Within DFT (r2SCAN), the (101) surface of Hf4CuP (space group P4/mcc) (ending in 2 Hf over CuP) is found to have a workfunction of 3.6 eV.

Within r2SCAN+rVV10, the neutral V_Cd defect in CdIn4As4Se (space group R3m) (cadmium chemical potential at its upper limit) is found to have an unrelaxed formation energy E_f of 2.96 eV and a variation of the total magnetic moment of 0.0 Bohr magnetons.

Within DFT (r2SCAN), the (31-1) surface of Ag2TiO3 (space group C2/c) (ending in half a plane of O over half a plane of O and Ag, from the bulk band edges) is found to have an ionization potential of 6.2 eV.

Within r2SCAN with HSE06 band edges, the N_O defect in Te2O5 (space group P21) (2a position with (x, y, z) = (0.03, 0.65, 0.1)) is found to have an unpaired electron count at charge +3 of 0.00, an unpaired electron count at charge +2 of 1, an unpaired electron count at charge +1 of 0.00, an unpaired electron count at charge 0 of 1 and an unpaired electron count at charge -1 of 0.00.

The (010) surface of PrP3O9 (space group C2221) (ending in 2 O over 2 P) was studied in DFT (r2SCAN), where its γ_surf equals 0.7 J/m^2.

A Ge_Y-Zr_Y pair in cubic Y2O3 was studied in DFT (r2SCAN), where its Eb ((Ge_Y-Zr_Y)[2+] formed from Ge_Y[+] + Zr_Y[+], energy released on pairing) equals -0.09 eV, its Eb ((Ge_Y-Zr_Y)[0] formed from Ge_Y[-] + Zr_Y[+], energy released on pairing) equals 0.61 eV and its Eb ((Ge_Y-Zr_Y)[-] formed from Ge_Y[-] + Zr_Y[0], energy released on pairing) equals 0.93 eV.

Within r2SCAN+rVV10 on a learned potential's paths, migration of the Te vacancy in Ti3Te4 (space group C2/m) (path: the easiest) is found to have a migration energy ΔEm of 1.09 eV.

The (001) surface of Cr4Al11 (space group P-1) (ending in Cr over Al) was studied in DFT (r2SCAN), where its γ_surf equals 1.4 J/m^2.

The Ni_Ge defect in Sr3GeO5 (space group P4/ncc) was studied in r2SCAN with HSE06 band edges (remark: further charges may be stable), where its E_ZPL (hole capture, initial charge -2) equals 3.04 eV, its Franck–Condon shift for hole capture at charge -2 equals 1.10 eV, its mean energy of the phonons coupled to hole capture by a centre of charge -2 equals 55 meV, its lower-bound estimate of the Huang–Rhys parameter S for hole trapping in charge state -2 equals 20.0, its classical barrier for nonradiative hole capture in charge state -2 equals 0.87 eV and its emission peak energy for radiative hole capture in charge state -2 equals 1.95 eV.

A Sn_In-V_In pair in InP was studied in hybrid DFT (HSE06) (remark: Sn_In–v_In(+1) can rearrange into a lower defect; Sn_In–v_In can rearrange into a lower defect; shallow levels aren't counted), where its most positive stable net charge equals 1 e.

The (10-11) surface of CoAs2O6 (space group P-31m) (ending in O over O and As) was studied in r2SCAN+U, where its outward relaxation of surface O atoms relative to the slab center equals -0.03 Å.

A Si_Hf-O_i pair in m-HfO2 was studied in DFT (r2SCAN), where its metastable (-/0) charge transition level above the VBM equals 2.03 eV, its metastable (2-/-) charge transition level above the VBM equals 1.16 eV and its metastable (3-/2-) charge transition level above the VBM equals 4.65 eV.

Within DFT (r2SCAN), YCo3O6 (space group C2/m) is found to have a formation energy from the elements of -2.0 eV atom⁻¹.

Within DFT (r2SCAN), the (001) surface of La3AgZn2 (space group P4/mmm) (ending in La over Zn, La and Zn and, on the other side, ending in Ag over La) is found to have an average surface energy of 0.99 J/m^2 and an azimuthally averaged mean surface stress (tensile > 0) of 0.8 N/m.

The V_Ti defect in BaTiO3 (space group C2221) (Wyck. 8c, x/a = 0.02, y/b = 0.33, z/c = 0.85) was studied in r2SCAN with HSE06 band edges (remark: further charges may be stable), where its unpaired electron count at charge +2 equals 0.00, its unpaired electron count at charge +1 equals 1, its unpaired electron count at charge 0 equals 0.00 and its unpaired electron count at charge -4 equals 0.00.

Within DFT (r2SCAN), BaPdF4(112) surface (space group I4/mcm) (top layer F, then 2 F) is found to have a γ_surf of 0.7 J/m^2.